HfGeSi2N4O2 (P1, #1)
functional: LAK
remark: doubtful: it includes the strain energy of another functional's geometry
energy of mixing ΔE_mix (reference states: GeSiN2O and HfSiN2O, both in space group Cm): 25.90 meV per atom